DFT results

In₂GeSiO₇ in Cm, +3% biaxial strain in the (001) plane, other dimensions held by SCAN (remark: doubtful) → hole mass (harmonic mean over directions) 1.773 m_e
B8 magnesium telluride by BLYP → hole mass (harmonic mean over directions) 0.274 m_e
HfNiSi in F-43m, +3% biaxial strain in the (001) plane, other dimensions held by DFT (LDA) → hole mass (harmonic mean over directions) 0.594 m_e
h-BN in P63/mmc, +3% uniaxial strain along [0001] by r2SCAN+rVV10 (remark: doubtful) → hole mass (harmonic mean over directions) 1.070 m_e
MgY2Te4 in P-6m2, +1% biaxial strain in the (0001) plane by DFT-PBE → hole mass (harmonic mean over directions) 0.748 m_e, energy relative to the unstrained cell 1.405 meV/atom, mean in-plane stress, positive in tension 0.556 GPa
Al₄Se₃S in P3m1, -3% biaxial strain in the (0001) plane by PBE+D3(BJ) → hole mass (harmonic mean over directions) 0.485 m_e, energy relative to the unstrained cell 17.10 meV/atom, mean in-plane stress, positive in tension -3.996 GPa
TaAg₂KS₄ in I-42m by DFT-PBE (remark: doubtful) → hole mass (harmonic mean over directions) 0.863 m_e
TiZrMgBaO₆ in F-43m by DFT-PBEsol (remark: doubtful) → hole mass (harmonic mean over directions) 1.339 m_e
scandium aluminate (ScAlO₃) in R3c by DFT-PBEsol → hole mass (harmonic mean over directions) 1.085 m_e
α-Sr3P2O8 in R-3m, +2% uniaxial strain along [11-20], other dimensions held by DFT-r2SCAN → hole mass (harmonic mean over directions) 2.166 m_e, energy relative to the unstrained cell 2.042 meV/atom, uniaxial stress, positive in tension 2.895 GPa
33R-silicon carbide, -3% uniaxial strain along [1-100] by DFT (LDA) → hole mass (harmonic mean over directions) 0.662 m_e, uniaxial stress, positive in tension -14.68 GPa [experimental value: SiC (6H, P63mc): hole mass 1 m_e (p-type, Hall measurements)]
Pb2BiTaO6 in Pmm2 by r2SCAN+rVV10 (remark: doubtful) → hole mass (harmonic mean over directions) 1.485 m_e